DFT results

| Crystal | Symmetry | System | Functional | Remark | Result |
|---|---|---|---|---|---|
| tetragonal Ca2TiNbO6 | P4/mmm, No. 123 | - | SCAN | doubtful: the k-mesh, or the interpolation on it, may be too coarse | average DOS within approximately ±0.2 eV of the Fermi level 0.190 states/eV per atom |
| Ga2CS | P3m1 | +3.6% biaxial strain in the (10-10) plane | PET-MAD-S 1.6 (machine-learned potential) | - | minimum optical phonon frequency ω_min at the Γ point (imaginary modes negative) 109.9 cm⁻¹ |